Formula & Symmetry & Case & Functional & Association energy ((Al_Si–V_Si)[+] from Al_Si[−] + V_Si[2+], > 0 is attractive) [eV] & Association energy ((Al_Si–V_Si)[0] from Al_Si[−] + V_Si[+], > 0 is attractive) [eV] & Association energy ((Al_Si–V_Si)[−] from Al_Si[−] + V_Si[0], > 0 is attractive) [eV] & Association energy ((Al_Si–V_Si)[2−] from Al_Si[−] + V_Si[−], > 0 is attractive) [eV] \\
\hline
diamond cubic Si & Fd-3m, #227 & Al-vacancy pair (Al_Si–V_Si) & DFT-HSE06 & 1.63 & 1.50 & 1.24 & 1.08 \\